DFT results

r2SCAN on r2SCAN+rVV10 geometries predicts that an O atom (bonded to H and O; donating an H bond to O) of intact adsorbed H2O2 on clean (-111)-oriented monoclinic HfO$_{2}$ surface (surface coverage 0.76 nm⁻²) (remark: at best metastable, as a reacted form is lower) has a Bader atomic charge q(O) in the electronic ground state of -0.63 e.